{"compound": "HfZrO₄", "space_group": "Pc", "system": "La dopant on a Zr site (LaZr), polar orthorhombic phase, Hf and Zr in alternate (001) planes, charge +2, spin 3/2, about C1 symmetry, nucleus: Zr with 7 O at 2.01 to 2.26 Å, 2.2 Å from the atom with the most spin", "method": "DFT-HSE06", "remark": "a lower, rearranged state exists; the ground state is unsure; the defect's images may have set the spin's place; the isotropic part lacks core polarization", "⁹¹Zr dipolar hyperfine term T (A∥ = a_iso + 2T) [MHz]": 0.27}
{"compound": "monoclinic ZrO₂", "space_group": "P2₁/c", "system": "C–vacancy defect pair (CO–VO), charge +1, spin 1/2, on the O site with 4 Zr at a mean 2.21 Å and the O site with 3 Zr at a mean 2.09 Å, about C1 symmetry, nucleus: Zr with 5 O at 2.05 to 2.18 Å and 1 C at 2.18 Å, 2.18 Å from the atom with the most spin", "method": "r2SCAN on HSE06 geometries", "remark": "this charge is never the stable one; the isotropic part lacks core polarization; in a test radical the isotropic part was over 25% off the all-electron value", "⁹¹Zr dipolar hyperfine term T (A∥ = a_iso + 2T) [MHz]": -4.70}